Simulation summary

| Formula | Space group | Method | Excess of the least direct gap over the band gap by DD-r2SCANH [eV] |
|---|---|---|---|
| RbTlI2Br2 | Pnna | DD-r²SCANH with spin-orbit coupling | 0.01 |